Calculated properties

| Compound | Symmetry | Functional | ΔHf [eV/atom] |
|---|---|---|---|
| BC19N4 | Cm | r2SCAN+U+rVV10 | -0.05 |
| Ba4Ti6HO13 | I4/mmm | DFT (r2SCAN) | -3.08 |
| Bi4Ge3O12 | I-43d | r2SCAN+rVV10 | -1.65 |
| copper cadmium titanium oxide Cu2CdTiO4 | P2/c | hybrid DFT (HSE06) | -1.64 |
| platinum telluride Pt7Te | Fm-3m | r2SCAN+rVV10 | 0.07 |
| barium calcium hydride BaCa2H6 | P4/nmm | DFT (r2SCAN) | -0.63 |
| lithium strontium phosphide LiSrP | P63/mmc | hybrid DFT (HSE06) | -1.09 |
| MgB2N2 | R-3m | r2SCAN+rVV10 | -0.75 |